Simulation summary

When CsZnAs in P-6m2 is calculated with vdW-DF3-opt1 (remark: doubtful: it includes the strain energy of another functional's geometry), the formation energy is -0.50 eV atom⁻¹.